DFT results

[HSE06] HfTiMoNi in F-43m, neutral vacant Hf site, 32-atom cell, from the pure elements (remark: doubtful: it includes the strain energy of another functional's geometry): defect formation energy = 4.13 eV
[r2SCAN] MgYSn2 in I4/mmm, neutral Sn self-interstitial, 36-atom cell, from the pure elements (remark: doubtful): defect formation energy = 1.69 eV
[PBEsol] SrY3Zn4 in P4/mmm, neutral vacant Y site (site 2 of 3), 32-atom cell, from the pure elements: defect formation energy = 1.88 eV
[HSE06] TiCu4ZnAl2 in P4/mmm, neutral vacant Cu site, 32-atom cell, from the pure elements (remark: doubtful: it includes the strain energy of another functional's geometry): defect formation energy = 0.78 eV